HfO<sub>2</sub> (space group Pca2<sub>1</sub>), interstitial hydrogen atom, total spin moment of 1 μB in the 0 charge state and 0 μB in the -1 charge state, with a metastable structure in the 0 charge state by HISS (remark: one charge is never the lowest (negative U); such values missed their lab check) => emission width at 0 K (electron capture at charge 0) 0.71 eV, emission width at 0 K (hole capture at charge -1) 0.57 eV